{"compound": "O vacancy with 2 N in place of 2 O beside it near the interface of orthorhombic HfO2(100) on amorphous SiO2", "system": "at a depth of 0.7 Å in orthorhombic HfO2, measured from interface 1", "method": "DFT (r2SCAN)", "remark": "one site in one model; the defect moves or rebonds away from this site; includes a wider rearrangement of the stack; the same calculation in HSE06 missed its lab check", "CTL (0/-2) relative to the o-HfO2 VBM [eV]": 4.56}